First-principles data

Q: What does GGA-PBE give for orthorhombic Ag4 Bi1 (space group Ccce) (pressurized to 1.5 GPa)?
A: The average volume per atom is 21.6 Å³/atom.